Computed values

With hybrid DFT (HSE06), we obtain for Mg incorporated on the Zr sublattice complexed with C incorporated on the O sublattice (MgZr–CO) in monoclinic ZrO₂ (charge 0, spin 1, on the O site with 3 Zr at a mean 2.09 Å, about C1 symmetry, nucleus: Mg with 6 O at 2.00 to 2.34 Å and 1 C at 2.40 Å, part of the defect, 2.4 Å from the atom with the most spin) (remark: the isotropic part lacks core polarization) a principal value of A(²⁵Mg) with the lowest magnitude of 0.53 MHz, an intermediate-magnitude principal value of the ²⁵Mg hyperfine tensor of 1.22 MHz and a ²⁵Mg HFC principal component A_ii (largest in magnitude) of 1.51 MHz.
With harmonic transition-state theory on optB88-vdW//rev-vdW-DF2, we obtain for dissociation of adsorbed SiH₂I₂ into SiHI₂* and H* on Si-terminated NbSi₂(10-12) bearing 7.8 CH₃ per nm² (surface cell area 1.53 nm²) (remark: the same calculation in rev-vdW-DF2 missed its lab check on clean surfaces' barriers; the surface itself rearranges; an adsorbed state may be short-lived; it may split as it lands; the layer rearranges into a higher form than its reference, and a lower one may exist; may include a further rebuilding of the surface) a log10 k_fwd (s⁻¹) at 200 °C of -0.8, a log10 k_fwd (s⁻¹) at 300 °C of 1.5 and a log10 k_fwd (s⁻¹) at 400 °C of 3.1.
With hybrid DFT (HSE06), we obtain for a missing Zr atom complexed with W incorporated on the Hf sublattice (VZr–WHf) in ordered Hf₀.₅Zr₀.₅O₂ (space group Pc) (polar orthorhombic phase, Hf and Zr in alternate (001) planes, charge -3, spin 1/2, about C1 symmetry, nucleus: O with 1 W at 1.77 Å and 1 Zr at 2.20 Å, 1.77 Å from the atom with the most spin) an isotropic part of the ¹⁷O hyperfine tensor of 2.32 MHz, an A_dip(¹⁷O) (A∥ = A_iso + 2A_dip) of -3.23 MHz, a ¹⁷O NQCC of 1.33 MHz, an EFG asymmetry parameter η of 0.57, a N↑ − N↓ in the atom's Voronoi cell of -0.016 electrons and a s-orbital spin population in the atom's PAW sphere of -0.001 electrons.
Calculations on Au incorporated on the Ga sublattice (AuGa) in beta-Ga₂O₃ (Ga site surrounded by 6 O atoms averaging 2.00 Å away, m_tot(q = 0) = 0 μB, m_tot(q = -1) = 1 μB) with DFT (r2SCAN) (remark: such energies were too low in their lab check) yield a vertical photoionisation energy for electron release from charge state -1 of 1.76 eV.
With LAK ΔSCF on r²SCAN geometries, we obtain for a Ti atom (bonded to 3 N at 2.09 to 2.13 Å and 2 O at 2.11 to 2.27 Å; bonded to the added O; in the electrode's outer plane that the polarization points towards) at interstitial O (1.4 Å outside the electrode's outer plane that the polarization points towards) in a stack of o-Hf₀.₅Zr₀.₅O₂ layer with a TiN(111) electrode on each side (remark: atoms' shifts narrowly missed their lab check; one small model of the interface; the stack's own moments are left out) a Ti 2p chemical shift relative to the same atom in the absence of the defect of 0.19 eV.
Calculations on bond-breaking attack by aqueous HF, with H₃PO₄ present, on the Si–O bond of the low-k SiOCH model cluster Si(OSiH₃)(CH₃)₂–OSiH₃ (3 extra explicit H2O, [preassociated etchant] = 1 M, associative mechanism) with ωB97M-V/C-PCM//B3LYP-D4 (remark: this method missed its lab check; in ωB97M-V/SMD it lies below a neighboring minimum, so is no barrier from that side) yield a Gibbs free energy of TS2 (Si–O bond cleavage with H transfer) relative to the separated reactants at 25 °C of 89.9 kJ mol⁻¹.
With DFT (r2SCAN), we obtain for Si incorporated on the Al sublattice complexed with Cl incorporated on the O sublattice (SiAl–ClO) in alpha-Al₂O₃ (ground-state configuration in each charge state) (remark: the supercell may bias an open shell's anisotropy; not checked against measurements) a minimum principal component of the elastic dipole tensor, charge state -1, Fermi level at the valence band maximum (positive for expansion) of 22.4 eV, an elastic dipole tensor, middle principal component, q = -1, E_F at VBM, positive if the defect expands the lattice of 38.1 eV and a highest elastic dipole principal value for the defect with charge -1, Fermi level at the top of the valence band (expansion positive) of 49.3 eV.
Calculations on Si-N bond breaking by acid hydrolysis (H₃O⁺ in water, Si3N4 cluster model Si(NHSiH₃)₂(NH₂)-NHSiH₃) (explicit solvation by 3 further H2O, 1 mol dm⁻³ etchant, by an associative mechanism) with ωB97M-V/SMD//B3LYP-D4 (remark: this method missed its lab check) yield a ΔE_el for separated reactants → TS3 (2 H transferred) of -66.9 kJ mol⁻¹.
With DFT (r2SCAN), we obtain for polar orthorhombic (Pca21) HfO₂ with Ho on 6.25% of the cation sites and compensating vacancies on 1.56% of the O sites (stress-free, single Hf₃₀Ho₂O₆₃ special quasirandom structure, collective polarization reversal through the nonpolar tetragonal intermediate) (remark: not checked against measurements; the tetragonal structure is distorted) a barrier height for polarization switching of 66.3 meV per formula unit, an E_reversed − E_initial (dopants fixed in place) of 17.2 meV per formula unit and a half of the polarisation reversal 2P_s along the c-axis of 47.6 μC/cm².
Calculations on Mg incorporated on the Al sublattice complexed with Ga incorporated on the Al sublattice (MgAl–GaAl) in wurtzite AlN (space group P6₃mc) (charge 0, spin 1/2, about Cs symmetry, nucleus: N with 2 Al at 1.90 Å, 1 Ga at 1.96 Å and 1 Mg at 2.24 Å, with the most spin) with hybrid DFT (HSE06) yield a nitrogen-14 hyperfine interaction tensor eigenvalue closest to zero of -13.2 MHz, a nitrogen-14 hyperfine interaction tensor eigenvalue with the middle absolute value of -13.7 MHz, an A(¹⁴N) principal value (largest in magnitude) of 80.6 MHz and a part of the ¹⁴N hyperfine constant a_iso due to core-electron spin polarization of -31.4 MHz.
Calculations on SiCl₂/Si-terminated Mo₃Si(110) with an F precoverage of 14.8 nm⁻² (surface cell area 1.35 nm²) with rev-vdW-DF2 (remark: the surface itself rearranges; the layer rearranges into a lower form than its reference; the layer has a lower arrangement that the search missed; may include a further rebuilding of the surface) yield a minimum adsorbate–surface Si–Mo distance of 2.45 Å, a nearest-neighbour distance from adsorbate Si to surface Si of 2.92 Å and an intramolecular Cl–Si bond length of the adsorbed species of 2.05 Å.
With RPBE on r²SCAN geometries, we obtain for Ir diffusion via vacancies in nickel silicide (NiSi) (space group Pnma) (from Ir_Si plus V_Si, ground-state pair has Ir moved to the Ni sublattice, lattice parameters b < a < c, rich-limit chemical potentials from the elements or vanishing vacancy formation energy, competing compounds neglected) (remark: the same calculation in r2SCAN missed its lab check; diffusion in real samples may be far faster) an activation energy of diffusion with equilibrium vacancies, Ni-rich of 1.06 eV and an activation energy of diffusion with equilibrium vacancies, Si-rich of 1.99 eV.